DFT results

## Ag solute at the Σ9 (221)[1$\bar{1}$0] STGB in bcc Mo, solute in place of Mo, solute density per area 3.36 nm⁻²
LAK + Landauer transport results
remark: the same calculation in r2SCAN missed its lab check on pure metals' clean boundaries; may not be converged
ΔRA relative to the clean boundary: 0.026 fΩ m²
areal resistance: 0.970 fΩ m²
1 − T̄ (T̄ = mean electron transmission probability): 52.7 %
Landauer conductance per unit area: 0.5436 ×10¹⁵ S/m²

## Mn at the Σ7 (111) twist grain boundary in fcc Cu, solute in place of Cu, solute density per area 0.86 nm⁻²
r2SCAN + Landauer transport results
remark: this method missed its lab check on pure metals' clean boundaries; the solute changed the boundary's structure; the functionals differ widely on the added resistance; what a magnetic solute adds depends strongly on the functional; may not be converged
ΔRA relative to the clean boundary: 0.010 fΩ m²
areal resistance: 0.114 fΩ m²
1 − T̄ (T̄ = mean electron transmission probability): 11.3 %
Landauer conductance per unit area: 0.9907 ×10¹⁵ S/m²